Calculated properties

crystal, system, functional, remark, "solute segregation energy, referenced to a substitutional site in bulk Mo (negative values favour segregation) [eV]"
"Mo(Ir) Σ3 (111)/[1-10] symmetric tilt grain boundary, bcc Mo host with Ir at the boundary", "substituted for the most compressed Mo atom, one solute atom per 0.69 nm² of grain boundary", r2SCAN, this method missed its lab check, -1.47